Within PBEsol, the band of the skeletal bend at N bonded to two C and two Ru (mixed with the antisymmetric Ru-N stretch of N bonded to two C and two Ru; the 2nd highest in wavenumber of 3 such; one mode per cell) at the reacting site after the step Ti(NMe2)4 → Ti(NMe2)3* + NMe2* on ruthenium(0001) carrying a quarter monolayer of oxygen in hcp hollows, (2×2) (A_cell = 1.0 nm²) (remark: such values missed their lab check in r2SCAN+rVV10; the product may have lower forms) is found to have a harmonic vibrational frequency of 439 1/cm. Within DD-r²SCAN, zirconium substituting for silicon paired with aluminum substituting for silicon in alpha-quartz SiO2 (spin magnetic moments of 2 and 1 μB in charge states +1 and 0, respectively, metastable in charge state 0) (remark: it has rearranged away from the named sites; the same atoms are lower as another defect) is found to have a (0/+) charge transition level above the VBM of 2.10 eV and a (0/+) charge transition level below the CBM of 8.48 eV. A boron vacancy defect paired with sulfur substituting for nitrogen in B1 N1 (F-43m) (charge +1, spin 1/2, about Cs symmetry, nucleus: S with 3 B at 1.88 to 1.89 Å, part of the defect, 2.37 Å from the atom with the most spin) was studied in DD-PBE0 on HSE06 geometries (remark: may be spin-contaminated), where its quadrupole coupling constant (QCC) eQV_zz/h for sulfur-33 equals -14.4 MHz and its spin-up minus spin-down electron count in the atom's Voronoi cell equals 0.052 electrons. the second transition state in the aqueous cleavage of the B-O bond of B(OH)2-OSi(OH)3 (a cluster model of borosilicate glass) by acid hydrolysis with H3O⁺ (2 further explicit waters, etchant at 1 mol/L, associative path; at this point: H transfer) was studied in B3LYP-D4/C-PCM (remark: a structure keeps a stray imaginary mode), where its r(B–O_leaving) equals 1.513 Å and its modulus of the imaginary frequency ω_i equals 179 1/cm. Nitrogen in an interstitial position in zinc-blende InP (each chemical potential set to the energy per atom of the pure element) was studied in HSE06 (remark: a lower state may be missing; not checked against measurements), where its formation energy (charge +2, Fermi level at VBM) equals 2.19 eV. Within rev-vdW-DF2//r²SCAN+rVV10, the reaction La(NMe2)2* + Cl* + HNMe2(g) → La(NMe2)3* + HCl(g) at a top La atom (originally bonded to 8 Cl) on LaCl3(10-10) (1.96 nm² cell) (remark: not checked against measurements; a state may be metastable) is found to have a ligand-uptake reaction energy of 1.84 eV. C_O with added H near the a-Al2O3/a-InGaZnO4 interface (a-InGaZnO4 side of interface 2, d = 3.5 Å) was studied in HSE06 (remark: one site in one model), where its total spin magnetisation in charge state +4 equals 1 μ_B and its Hirshfeld spin population of the most spin-polarized atom, In, charge state +4 equals 0.26 μ_B. the gas-phase abstraction Pt(CH3)3Cp + NH2 → Pt(CH2)(CH3)2Cp + NH3 was studied in transition-state theory with Eckart tunneling on PW6B95-D3(BJ)//ωB97X-D3(BJ) (remark: not checked against measurements), where its log10 k at 100 °C (high-pressure limit, k in cm³ molecule⁻¹ s⁻¹) equals -15.3, its log10 k at 200 °C (high-pressure limit, k in cm³ molecule⁻¹ s⁻¹) equals -15.0, its log10 k at 300 °C (high-pressure limit, k in cm³ molecule⁻¹ s⁻¹) equals -14.7 and its log10 k at 400 °C (high-pressure limit, k in cm³ molecule⁻¹ s⁻¹) equals -14.5.